indium gallium aluminum arsenide (InGaAlAs3) (P3m1) (-1.5% uniaxial strain along [0001]) was studied in PET-MAD-S 1.6+D3(BJ) (machine-learned potential), where its average volume per atom equals 24 Å^3/atom. MgHg4Se5 (R3m) (on the lattice of MgCd4Se5) was studied in B3LYP+SOC, where its calculated Eg (direct) equals 0.267 eV. zircon-type LuVO4 (+2.4% biaxial strain in the (001) plane, other dimensions held) was studied in HSE06+BSE (remark: doubtful), where its binding energy of the lowest Q = 0 exciton equals 1.210 eV, its excitation energy of the lowest-lying bright excitonic state equals 4.031 eV and its refractive index at λ = 589 nm from the Bethe–Salpeter equation equals 2.144. AgIn3As2S2 (P-4m2) was studied in MN15, where its calculated Eg (direct) equals 1.960 eV. Within r²SCAN, magnesium zinc oxide (Mg3ZnO4) (Pmm2) is found to have a directionally averaged lattice thermal conductivity κL at 300 K of 27.45 W/m·K and a lattice thermal conductivity (κxx + κyy + κzz)/3 at 300 K with one isotope per element of 28.41 W/m·K. hafnium nitride (Hf3N2) (R-3m) (on the lattice of Ti3N2) was studied in r2SCAN+SOC, where its DOS within ~0.2 eV of EF equals 0.295 states/eV per atom. BaCaMo2O8 (I-4) was studied in PBEsol, where its static k value equals 13. Within HISS, chromium tin oxide (CrSnO2) (P63/mmc) is found to have a lowest zone-centre optic mode frequency (negative when imaginary) of 44.59 cm^-1.